r²SCAN+rVV10 predicts that the reaction O-H* + O-Al(OMe)2* → (O)2Al(OMe)* + MeOH (later ligand exchange; following O-H* + Al(OMe)3 → O-Al(OMe)2* + MeOH; the grafted Al is bonded to one O and one OH of the surface) on amorphous SiO₂ with 4.1 × 10¹⁴ OH groups/cm² (lateral cell size 1.45 nm²) (remark: this method missed its lab check on barriers; one patch of a glass that a learned potential made) has an Ea of 0.11 eV, a transition-state energy relative to the adsorbed products of 0.23 eV and an overall kinetic barrier (largest E_later − E_earlier over all pairs of states, counting desorption) of 1.78 eV.